Calculated properties

Substitutional Al on the Si site (site 4 of 4) in ZrTiSi4 (Amm2) (on 1 of 20 sublattice sites) was studied in LDA (remark: doubtful: the average over energy may be far from the value at the Fermi level itself, and can even change the other way), where its density of states within about 0.4 eV of the Fermi level equals 0.266 states/eV per atom.
Within optB86b-vdW, HfTi7Si8 (Pm) is found to have a density of states within about 0.4 eV of the Fermi level of 0.407 states/eV per atom.
Within LDA, Mn2NiAuSb2 (R3m) is found to have a density of states within about 0.4 eV of the Fermi level of 0.357 states/eV per atom, a spin polarisation near the Fermi level of 4.43 % and a largest spin moment on one atom of 4.029 μB.
A neutral Zr-on-Ir antisite defect in Zr2Ir (I4/mcm) (calculated in a cell of 24 atoms) was studied in PBEsol, where its density of states within about 0.4 eV of the Fermi level equals 1.170 states/eV per atom.
Within PBE, IrPtGeSi (Pmc2_1) is found to have a density of states within about 0.4 eV of the Fermi level of 0.180 states/eV per atom.
Substitutional Pd on the Pt site in Pt2Al3 (P-3m1) (on 1 of 12 sublattice sites) was studied in LDA, where its density of states within about 0.4 eV of the Fermi level equals 0.194 states/eV per atom.
Within LDA, RhCo (P-6m2) is found to have a density of states within about 0.4 eV of the Fermi level of 1.388 states/eV per atom, a spin polarisation near the Fermi level of 1.72 % and a largest spin moment on one atom of 1.655 μB.
A neutral missing Ti atom (site 3 of 3) in Ti3MoAl8 (Amm2) (calculated in a cell of 36 atoms) was studied in r2SCAN, where its density of states within about 0.4 eV of the Fermi level equals 0.446 states/eV per atom.
Within PBEsol, Th4Al7Zn (C222_1) (pair arrangement: intermediate) is found to have a density of states within about 0.4 eV of the Fermi level of 0.852 states/eV per atom and an interaction energy of the pair (negative for attraction) of -0.003 eV.
A neutral missing Mo atom in TiNb2MoN4 (Pmm2) (calculated in a cell of 32 atoms) was studied in PBEsol, where its density of states within about 0.4 eV of the Fermi level equals 0.288 states/eV per atom.
Within PBE, Hf3ZrN4 (Imm2) is found to have a density of states within about 0.4 eV of the Fermi level of 0.240 states/eV per atom.
fcc Au was studied in PBEsol, where its density of states within about 0.4 eV of the Fermi level equals 0.328 states/eV per atom.
MoCoSi (Pnma) was studied in revPBE, where its density of states within about 0.4 eV of the Fermi level equals 0.838 states/eV per atom.
Within PBE, substitutional Cu on the Ir site in Ir2AlSi2 (P-3m1) (dopant: Cu, 16.7%) is found to have a density of states within about 0.4 eV of the Fermi level of 0.148 states/eV per atom.
WTi3N4 (P-3m1) was studied in LDA, where its density of states within about 0.4 eV of the Fermi level equals 0.436 states/eV per atom.
W4GaS8 (F-43m) was studied in PBE (remark: doubtful), where its density of states within about 0.4 eV of the Fermi level equals 0.373 states/eV per atom.
Substitutional Sb on the Te site in WVS2Te2 (P-6m2) (dopant: Sb, 12.5%) was studied in LDA, where its density of states within about 0.4 eV of the Fermi level equals 0.490 states/eV per atom, its net spin moment of the cell equals 0.018 μB and its largest spin moment on one atom equals 0.005 μB.
Within r2SCAN, Mg12CdAgIn2 (I4/mmm) is found to have a density of states within about 0.4 eV of the Fermi level of 0.381 states/eV per atom.
Ag (Fm-3m) was studied in revPBE, where its density of states within about 0.4 eV of the Fermi level equals 0.289 states/eV per atom, its Drude plasma energy (mean over directions) equals 8.960 eV and its resistivity times mean free path, ρλ (mean over directions) equals 8.885 10⁻¹⁶ Ω m². When it is measured, the plasma energy is 9 eV (approximate, Drude plasma energy).
Within PBEsol, Zr2W2C3 (R3m) is found to have a density of states within about 0.4 eV of the Fermi level of 0.383 states/eV per atom.
TaWS4 (P-6m2) was studied in optB86b-vdW, where its density of states within about 0.4 eV of the Fermi level equals 0.332 states/eV per atom.
Within optB88-vdW, orthorhombic PtSi is found to have a density of states within about 0.4 eV of the Fermi level of 0.234 states/eV per atom.
Within PBEsol, substitutional Ge on the Si site in Sc4Ir7Si6 (Im-3m) (on 1 of 12 sublattice sites) is found to have a density of states within about 0.4 eV of the Fermi level of 0.419 states/eV per atom.
Within r2SCAN, substitutional Br on the Te site (site 1 of 2) in Zr2SSeTe2 (P3m1) (on 1 of 8 sublattice sites) is found to have a density of states within about 0.4 eV of the Fermi level of 0.343 states/eV per atom.
Within r2SCAN+D3(BJ), neutral O in an interstitial position in LuTiSi (P4/nmm) (calculated in a cell of 24 atoms) is found to have a density of states within about 0.4 eV of the Fermi level of 0.706 states/eV per atom.
Within PBEsol, a freestanding sheet of Ta2Sn2Se3S5 is found to have a density of states within about 0.4 eV of the Fermi level of 0.315 states/eV per atom and an energy of mixing from TaSnS4 and TaSnSe4 as such sheets of -7.057 meV/atom.
Within PBE, substitutional Sb on the Si site (site 5 of 5) in Si7C (Amm2) (on 1 of 28 sublattice sites) (remark: doubtful) is found to have a density of states within about 0.4 eV of the Fermi level of 0.141 states/eV per atom.
Substitutional N on the O site in Ag5Pb2O6 (P-31m) (dopant: N, 16.7%) was studied in r2SCAN (remark: doubtful), where its density of states within about 0.4 eV of the Fermi level equals 0.101 states/eV per atom.
A neutral Pt interstitial in PtPdGeSi (Pmc21) (32-atom cell) was studied in r2SCAN+SOC, where its density of states within about 0.4 eV of the Fermi level equals 0.259 states/eV per atom.
Substitutional Ta on the Zr site in cubic Laves phase ZrZn2 (on 1 of 8 sublattice sites) was studied in PBEsol (remark: doubtful), where its density of states within about 0.4 eV of the Fermi level equals 0.909 states/eV per atom.
Within optB86b-vdW, HfZrV4H8 (I-4) is found to have a density of states within about 0.4 eV of the Fermi level of 0.495 states/eV per atom and an energy of mixing from HfV2H4 and ZrV2H4 in the I41/a structure of -0.316 meV/atom.
The (010) surface of orthorhombic NiGe (Pnma) (3.5 Å film) was studied in PBE, where its density of states within about 0.4 eV of the Fermi level equals 0.681 states/eV per atom.